{"compound": "4H-silicon carbide", "space_group": "P6₃mc, No. 186", "system": "point defect Tc_{Si}, 4H polytype, charge +1, spin 1, on the quasi-cubic site of Si, about C3v symmetry, nucleus: Si with 4 C at 1.88 to 1.90 Å, 3.15 Å from the atom with the most spin, mean of 9 alike", "method": "HSE06", "local spin population from Voronoi analysis [electrons]": 0.019, "atomic s spin population ρs (PAW sphere) [electrons]": 0.004, "net p-electron spin within the atom's projector augmented-wave sphere [electrons]": 0.011}
{"compound": "ferroelectric orthorhombic hafnium oxide", "system": "point defect Sc_{Hf}, charge 0, spin 1/2, about C1 symmetry, nucleus: Hf with 7 O at 2.03 to 2.25 Å, 2.25 Å from the atom with the most spin", "method": "DD-PBE0 on HSE06 geometries", "remark": "a lower, rearranged state exists; the electron may be partly the host's own", "local spin population from Voronoi analysis [electrons]": -0.011}